Calculated properties

We ran HSE06 on Fe11Ni2Co2Pt (space group Pmmm) (far pair) (remark: doubtful: it includes the strain energy of another functional's geometry) and found that its pair interaction energy (negative = attractive) is 0.392 eV. When InAg8Te6 (space group P1, No. 1) (near configuration) is calculated with HISS (remark: doubtful: it includes the strain energy of another functional's geometry), the pair interaction energy (negative = attractive) is -0.540 eV. We ran rev-vdW-DF2 on BeSe8 (space group P1, No. 1) (far configuration) and found that its pair interaction energy (negative = attractive) is -0.644 eV. We ran MACE-MPA-0 (machine-learned potential) on In7FeP8 (space group P-4m2, No. 115) (far configuration) and found that its pair interaction energy (negative = attractive) is 0.127 eV. We ran HSE06 on Pd18Tl2In25 (space group C2/m, No. 12) (near configuration) (remark: doubtful: it includes the strain energy of another functional's geometry) and found that its pair interaction energy (negative = attractive) is -0.021 eV. When Zr7TaAu2C4As2 (space group Cm, No. 8) (near configuration) is calculated with HSE06 (remark: doubtful: it includes the strain energy of another functional's geometry), the pair interaction energy (negative = attractive) is -0.027 eV. We ran r2SCAN on Sn2Pb19S15Se6 (space group Cm, No. 8) (far configuration) (remark: doubtful: it includes the strain energy of another functional's geometry) and found that its pair interaction energy (negative = attractive) is -0.012 eV. We ran PBEsol+D3 on CdIn7Se8 (space group P-6m2, No. 187) (near configuration) (remark: doubtful: it includes the strain energy of another functional's geometry) and found that its pair interaction energy (negative = attractive) is -0.009 eV. We ran HSE06 on ZnTa2SO5 (space group P1, No. 1) (middle pair) (remark: doubtful: the reference from which the result counts may be unsound) and found that its pair interaction energy (negative = attractive) is 0.064 eV. We ran SevenNet-0 (machine-learned potential) on Rb2Sr4Bi2O9F (space group Cm, No. 8) (far configuration) (remark: doubtful: the cells may differ in a second way, such as a distortion that only some of them made, so their differences needn't come from the stated change) and found that its pair interaction energy (negative = attractive) is -0.653 eV. We ran LDA on Cr9Li2Si16 (space group C2, No. 5) (middle pair) (remark: doubtful: it includes the strain energy of another functional's geometry) and found that its pair interaction energy (negative = attractive) is 0.467 eV. When Ta4CdRh11 (space group Amm2, No. 38) (near configuration) is calculated with r2SCAN (remark: doubtful), the pair interaction energy (negative = attractive) is -0.221 eV. When Zr2MgTi5Ru4 (space group I4mm, No. 107) (near configuration) is calculated with HSE06 (remark: doubtful: it includes the strain energy of another functional's geometry), the pair interaction energy (negative = attractive) is 0.397 eV. We ran vdW-DF-C09 on Sr2In4O7N (space group Pma2, No. 28) (middle pair) (remark: doubtful: it includes the strain energy of another functional's geometry) and found that its pair interaction energy (negative = attractive) is -0.029 eV. We ran r2SCAN+SOC on V8CdIr7 (space group C2/m, No. 12) (far configuration) (remark: doubtful: it includes the strain energy of another functional's geometry) and found that its pair interaction energy (negative = attractive) is 0.361 eV. We ran MACE-MPA-0 (machine-learned potential) on La4Ni3CO7 (space group Cmme, No. 67) (near configuration) and found that its pair interaction energy (negative = attractive) is -0.734 eV. When Cd9Se3Te5S (space group P31m, No. 157) (middle pair) is calculated with PET-OMAD-S (machine-learned potential), the pair interaction energy (negative = attractive) is -0.063 eV. We ran PBEsol on Ni8PtSi3 (space group P1, No. 1) (far configuration) (remark: doubtful: the cells may differ in a second way, such as a distortion that only some of them made, so their differences needn't come from the stated change) and found that its pair interaction energy (negative = attractive) is -0.210 eV. We ran vdW-DF on Mg2Pb4Se5I (space group P3m1, No. 156) (far configuration) (remark: doubtful: the cells may differ in a second way, such as a distortion that only some of them made, so their differences needn't come from the stated change) and found that its pair interaction energy (negative = attractive) is -0.253 eV. We ran PBEsol on AlSi6CGe6 (space group P1, No. 1) (near configuration) (remark: doubtful) and found that its pair interaction energy (negative = attractive) is -0.184 eV. When Ca4LaY3Te7S (space group P1, No. 1) (near configuration) is calculated with HSE06 (remark: doubtful: it includes the strain energy of another functional's geometry), the pair interaction energy (negative = attractive) is -0.137 eV. When Sn3Bi12S19Cl2 (space group Cm, No. 8) (near configuration) is calculated with LAK (remark: doubtful: it includes the strain energy of another functional's geometry), the pair interaction energy (negative = attractive) is 0.156 eV. When Zn4NiP7 (space group P1, No. 1) (far configuration) is calculated with r2SCAN (remark: doubtful: the reference from which the result counts may be unsound), the pair interaction energy (negative = attractive) is -1.112 eV. When CdAg5Al10 (space group Cm, No. 8) (far configuration) is calculated with MACE-MPA-0 (machine-learned potential) (remark: doubtful: the cells may differ in a second way, such as a distortion that only some of them made, so their differences needn't come from the stated change), the pair interaction energy (negative = attractive) is -0.024 eV. When Mg2Al4Ti2SO11 (space group P1, No. 1) (near configuration) is calculated with PBEsol (remark: doubtful: the reference from which the result counts may be unsound), the pair interaction energy (negative = attractive) is -0.735 eV. When Pd8Te7Cl (space group Cm, No. 8) (near configuration) is calculated with LDA (remark: doubtful: it includes the strain energy of another functional's geometry), the pair interaction energy (negative = attractive) is -0.146 eV. We ran r2SCAN+SOC on Cd6SnSi5P9As3 (space group P1, No. 1) (far configuration) (remark: doubtful: it includes the strain energy of another functional's geometry) and found that its pair interaction energy (negative = attractive) is -0.036 eV. When Cu4Hg2Sn2Te7I (space group P1, No. 1) (near configuration) is calculated with r2SCAN+SOC (remark: doubtful: it includes the strain energy of another functional's geometry), the pair interaction energy (negative = attractive) is -0.175 eV. We ran PET-OMat-S (machine-learned potential) on Sc6Te5BrS6 (space group Imm2, No. 44) (middle pair) and found that its pair interaction energy (negative = attractive) is 0.086 eV. When Cu2As2ClF9 (space group P1) (middle pair) is calculated with r2SCANh (remark: not the ground state; doubtful: it includes the strain energy of another functional's geometry), the pair interaction energy (negative = attractive) is -0.215 eV. We ran CHGNet 0.3.0+D3(BJ) (machine-learned potential) on ZnIn6P5As2 (space group C2, No. 5) (near configuration) and found that its pair interaction energy (negative = attractive) is 0.171 eV. When Hg3Zn5FeSe9 (space group P3, No. 143) (far configuration) is calculated with PET-OMat-S (machine-learned potential), the pair interaction energy (negative = attractive) is 0.090 eV.